r2SCAN+rVV10 run on InAl2Sb3 in P63mc finished: average volume per atom = 31 Å^3/atom
hybrid DFT (HSE06) run on Zn2P2O7 in C2/c finished: enthalpy of formation = -2.1 eV atom⁻¹; vs measured: formation enthalpy -600 kcal/mol (single crystal, 298.15 K)
DFT (PBEsol) run on Zr3Sc7K3S15 in Cm finished: shear modulus of elasticity = 25 GPa, elastic modulus (E) = 64 GPa
DFT (r2SCAN) run on Sn4Zr5 in P6_3/mcm finished: enthalpy of formation = -0.7 eV atom⁻¹
DFT (r2SCAN) run on CuOs15 in P-6m2, NM calculation finished: average volume per atom = 14 Å^3/atom
DFT (r2SCAN) run on Pt8Ru in I4/mmm finished: average volume per atom = 15 Å^3/atom
r2SCAN+rVV10 run on Ni9As8 in Fm-3m finished: bulk modulus = 123 GPa
hybrid DFT (HSE06) run on Na8As2S in C2/m finished: theoretical smallest valence-to-conduction band separation at the same k-point = 0.92 eV
DFT (r2SCAN) run on Fe8CuGa in P4/mmm finished: largest atomic magnetic moment = 3.00 μB, spontaneous magnetization = 2.06 T, abs((N_↑ − N_↓)/(N_↑ + N_↓)) at EF = 61 %, energy of the lowest non-ferromagnetic order relative to the ferromagnetic state = 8 meV per magnetic atom
DFT (r2SCAN) run on Cr7C5 in Cmcm finished: theoretical VBM–CBM gap = 0.0 eV
a constant relaxation time in r2SCAN with spin-orbit coupling run on ordered In0.5Ga0.5N in P-4m2, temperature: 300 finished: Seebeck coefficient S at 300 K and zero doping = -245 uV/K
PET-MAD corrected by r2SCAN+U, by classical dynamics run on MgBaO2 in P3_121, element: O, temperature: 1200, vacancies: 2 finished: Ea for O diffusion (2% O-site vacancies, DFT-corrected MLIP-MD) = 1.26 eV
DFT (r2SCAN) run on PbO2 in I4_1/amd finished: average surface energy γ_avg of the Wulff particle = 0.64 J m-2, percentage of total facet area from the dominant form in the equilibrium morphology = 88 %, Wulff shape flatness = 1, elongation of the equilibrium morphology = 1.43, equilibrium crystal shape (ECS) sphericity Ψ = 0.87, 5 nm particle formation energy = -0.799 eV atom⁻¹
DFT (r2SCAN) run on BeHoGe in P6_3/mmc (remark: 4f moments left out) finished: total magnetic moment per atom = 0.0 Bohr magnetons per atom
DD-RSH-CAM with spin-orbit coupling run on ordered In0.5Al0.5N in Pmc2_1 finished: theoretical VBM–CBM gap = 2.9 eV; vs measured: In0.5Al0.5N (alloy, wurtzite, P63mc): optical gap 2.56 eV (film, sputtered on sapphire, degenerate n-type 10^20-10^21 cm-3, Burstein-Moss shifted)
DFT (r2SCAN) run on Sc3ZrC2NHF in R3m finished: density = 4.43 g/cm³, energy relative to competing phases = 47 meV per atom, cohesive energy (E_coh) = 6.17 eV atom⁻¹, DOS at the Fermi level = 0.10 per eV per atom